First-principles data

| Compound | Case | Functional | Remark | Result |
|---|---|---|---|---|
| layered hexagonal (held flat) ZnO with Cd on 16.7% of the cation sites | stress-free, one quasi-random Zn40Cd8O48 cell | r²SCAN+rVV10 | - | effective coordination number of Zn 4.3; mean bond distance of Zn to its bonded neighbours 2.027 Å; effective coordination number of Cd 4.8; mean bond distance of Cd to its bonded neighbours 2.215 Å; effective coordination number of O 4.3; mean bond distance of O to its bonded neighbours 2.050 Å |
| reaction Ru(CH2CHCHCH2)(PhEt)* → Ru(cyclo[C(CHCH3)CHCHCHCHCH])(CH2CHCHCH2)* + H* on Ru(0001) precovered with 7.5 NH per nm² | 1.59 nm² cell, PhEt: ethylbenzene | rev-vdW-DF2 | - | TS C···H distance (bond cleavage) 1.59 Å; modulus of the imaginary harmonic frequency of the transition structure on a rigid slab 892 cm^-1; net atomic Bader charges summed over the adsorbate in the transition state -0.28 e; change in forward activation energy on including zero-point energy -0.17 eV |
| gas-phase dissociation Ru(EtCp)Me → RuMe + EtCp | - | PBE0-D3(BJ)//ωB97X-D3(BJ) | not checked against measurements | dissociation energy at 0 K 3.75 eV |
| Ge (Fd-3m) with Ga on 1.56% of the Ge sites (6.8×10²⁰ cm⁻³) | periodic array of neutral dopants, at the undoped r2SCAN lattice, no spin-orbit coupling, conduction band edge taken at L | r²SCAN | not checked against measurements | E(lowest split CBM level, doped) − E_CBM(undoped) 0.037 eV; spectral weight of the lowest level of the split conduction band edge 74 %; doping-induced energy shift of the second level from the bottom of the split CB edge manifold 0.174 eV; unfolded spectral weight of the second-lowest component of the split conduction band minimum 18 % |
| gas-phase O-loss channel [AsOCl₃]⁺ → [AsCl₃]⁺ + O | - | ωB97M-V//ωB97X-D3(BJ) | not checked against measurements | ΔE of dissociation at 0 K 2.67 eV |
| initially clean TiN(100) with 11.2 Cl atoms added per nm² | recoil ejection of Cl from the surface, outward normal impulse on an outermost chlorine atom bound to 1 surface titanium atom, 0.71 nm² simulation cell at 0 K | r²SCAN molecular dynamics | not checked against measurements; the fragment may still share charge with the slab where its flight was stopped | min. recoil energy required for ejection 3.30 eV; ratio of threshold recoil energy to frozen-atom removal energy 0.94 |
| gas-phase dissociation SiH3(NEtMe) → SiH3 + NEtMe | - | B2GP-PLYP-D3(BJ)//ωB97X-D3(BJ) | not checked against measurements | dissociation energy at 0 K 3.76 eV |
| Cl-terminated Si(100)-(2×1) (one Cl per dimer atom) | one impact of a neutral 5 eV Cl atom, incident along the normal, aimed at a point 0.1 Å from the highest Si atom, on a line that passes 0.75 Å from Cl 1.9 Å above the top and 0.10 Å from Si at the top, slab at 0 K, depths below the host's highest atom, negative above it | r²SCAN molecular dynamics | one trajectory, not a mean | kinetic energy of the projectile at t = 88.4 fs 0.78 eV; kinetic energy of the projectile at t = 129.9 fs 0.17 eV; kinetic energy of the projectile at t = 171.9 fs 0.08 eV; kinetic energy of the projectile at t = 213.7 fs 0.65 eV; kinetic energy of the projectile at t = 285.3 fs 0.34 eV; kinetic energy of the projectile at t = 324.3 fs 0.74 eV |